Simulation summary

α-cristobalite SiO$_{2}$(101) with 4.9 single Si-OH groups per nm², reaction O-SiPh(OMe)2* + H2O → O-Si(OH)(OMe)2* + C6H6 (co-reactant's ligand exchange; following O-H* + SiPh(OMe)3 → O-SiPh(OMe)2* + MeOH; the grafted Si is bonded to one O of the surface), 1.63 nm² cell by transition-state theory on r2SCAN+rVV10 (remark: this method missed its lab check on barriers) -> log10 of the rate of crossing the barrier in s⁻¹ (from the gas at 1 Torr, per free site, 100 °C) -15.4, log10 of the rate of crossing the barrier in s⁻¹ (from the gas at 1 Torr, per free site, 200 °C) -11.8, log10 of the rate of crossing the barrier in s⁻¹ (from the gas at 1 Torr, per free site, 300 °C) -9.4, log10 of the rate of crossing the barrier in s⁻¹ (from the gas at 1 Torr, per free site, 400 °C) -7.8, log10 of the rate constant of crossing the barrier in s⁻¹ (from the adsorbed state, 100 °C) -13.5, log10 of the rate constant of crossing the barrier in s⁻¹ (from the adsorbed state, 200 °C) -8.0
Si(001)-(2×1):H surface, apart from the reacting sites, reaction Si2H6(g) → Si2H5* + H* (dissociative adsorption; Si2H5 goes to the Ge atom and H to the Si atom) at the two atoms of one dimer (bare Si and bare Ge), 2.36 nm² cell by transition-state theory on HSE06-D3(BJ)//r2SCAN+rVV10 (remark: r2SCAN+rVV10 missed its lab check on barriers) -> log10 of the rate of crossing the barrier in s⁻¹ (from the gas at 1 Torr, per free site, 400 °C) 4.1, log10 of the rate of crossing the barrier in s⁻¹ (from the gas at 1 Torr, per free site, 600 °C) 3.6, log10 of the rate of crossing the barrier in s⁻¹ (from the gas at 1 Torr, per free site, 800 °C) 3.3, log10 of the rate of crossing the barrier in s⁻¹ (from the gas at 1 Torr, per free site, 1000 °C) 3.2, log10 of the rate constant of crossing the barrier in s⁻¹ (from the adsorbed state, 400 °C) 10.4, log10 of the rate constant of crossing the barrier in s⁻¹ (from the adsorbed state, 600 °C) 10.8
Si(100)-(2×1), with one Cl on each dimer atom, etch step (*Ge)SiCl3 + Cl(g) → *Ge• + SiCl4(g) (Cl• breaking the last Si-Ge back bond, from the Si side; once the site has reacted with 2 Cl2; Ge in place of two of the site's Si neighbours), 1.18 nm² cell by transition-state theory on HSE06-D3(BJ)//r2SCAN+rVV10 with a ωB97M-V cluster correction (remark: r2SCAN+rVV10 missed its lab check on barriers; includes the strain of a crowded layer; semilocal DFT tends to lower or remove radicals' barriers; without the halogen atom's spin-orbit coupling) -> log10 of the rate of crossing the barrier in s⁻¹ (from the gas at 1 Torr, per free site, 25 °C) -2.9, log10 of the rate of crossing the barrier in s⁻¹ (from the gas at 1 Torr, per free site, 250 °C) 0.3, log10 of the rate of crossing the barrier in s⁻¹ (from the gas at 1 Torr, per free site, 600 °C) 2.1
β-Si$_{3}$N$_{4}$(0001) terminated with 6.0 NH$_{2}$ and 6.0 NH groups per nm², reaction N-SiCl3* + H → N-SiCl2* + HCl (ligand's removal by a hydrogen atom; following N-H* + SiCl4 → N-SiCl3* + HCl; the grafted Si is bonded to one NH of the surface), 1.50 nm² cell by transition-state theory on RPBE//r2SCAN+rVV10 (remark: not checked against measurements; a lower path may exist) -> log10 of the rate of crossing the barrier in s⁻¹ (from the gas at 1 Torr, per free site, 100 °C) -1.1, log10 of the rate of crossing the barrier in s⁻¹ (from the gas at 1 Torr, per free site, 200 °C) 0.3, log10 of the rate of crossing the barrier in s⁻¹ (from the gas at 1 Torr, per free site, 300 °C) 1.2, log10 of the rate of crossing the barrier in s⁻¹ (from the gas at 1 Torr, per free site, 400 °C) 1.9
chlorine-terminated Ge(111) surface, reaction SiH4(g) + Cl* → SiH3* + HCl(g) (exchange with a surface group; the two bonds swap partners) at a surface Ge atom, 1.25 nm² cell by transition-state theory on HSE06-D3(BJ)//r2SCAN+rVV10 with a ωB97M-V cluster correction (remark: not checked against measurements) -> log10 of the rate of crossing the barrier in s⁻¹ (from the gas at 1 Torr, per free site, 300 °C) -19.3, log10 of the rate of crossing the barrier in s⁻¹ (from the gas at 1 Torr, per free site, 400 °C) -16.0, log10 of the rate of crossing the barrier in s⁻¹ (from the gas at 1 Torr, per free site, 500 °C) -13.6